Simulation summary

Crystal  Symmetry  Method  Result
Ir2 Pt1 Rh8  C2/m, No. 12  r2SCAN  Rh 4d partial density of states at the Fermi level per eV per Rh atom 1.18; Ir 5d partial density of states at the Fermi level per eV per Ir atom 0.93; Pt 5d partial density of states at the Fermi level per eV per Pt atom 0.80
Ga1 Rh1 Ru2 Sc4  R-3m, No. 166  r2SCAN  plasma frequency ωp 4.13 eV; root-mean-square Fermi velocity 4.17 ×10⁵ m/s; figure of merit ρ0λ 13.0 ×10⁻¹⁶ Ω m²; minimum plasma frequency 4.13 eV; largest principal plasma frequency 4.14 eV; ρλ product along the best axis 12.7 ×10⁻¹⁶ Ω m²
Fr2AgCmCl6  Fm-3m, No. 225  r2SCAN+rVV10  energy separation between the spin-up and spin-down valence band maxima 0.25 eV; energy separation between the spin-up and spin-down conduction band minima 0.57 eV
As1 Li2 Rb1 Se4  I-42m, No. 121  HSE06  calculated bandgap 1.9 eV
Co1 F6 Na1 Rh1  P312, No. 149  HSE06  calculated smallest valence-to-conduction band separation at the same k-point 4.18 eV
Mg3 Rh2 Sr4  C2/m, No. 12  r2SCAN  hyperbolic spectral bandwidth Δ(ħω) 0.00 eV; average imaginary part of the interband relative permittivity (800–2500 nm) 29
Au3 Ga4 Sn1 Sr2  P-4m2, No. 115  r2SCAN  electron occupation of the 5s subshell per tin atom 1.3; occupied Sn 5s band centre relative to EF -7.66 eV; electron occupation of the 5p subshell per tin atom 2.8; occupied Sn 5p band centre relative to EF -3.68 eV
Ag3 Cl8 Co1 Na3  R-3m, No. 166  r2SCAN+U  basal-plane hole effective mass 6.4 m_e; mh* along c 2.2 m_e